monoclinic Ga2O3, complex of a sulfur-on-oxygen substitution and a fluorine-on-oxygen substitution; HSE (remark: the host may rearrange around F_O–S_O(+5); F_O–S_O(+5) may not be converged; S_O(+4) may not be converged; the host may rearrange around S_O(+4)); binding energy for Fermi level at the host's own trapped hole's level (positive = bound): -0.98 eV